TaCo7 [Fm-3m] was studied in OFR2, where its magnetic moment per atom equals 1.14 μB per atom.